Calculated properties

Compound, Symmetry, System, Method, Net spin moment of the cell [μB], Largest spin moment on one atom [μB]
Mg2GeSiN4, P21, "Bi substituting for Mg (site 1 of 2), 1 in 8", LDA, 1, 0.744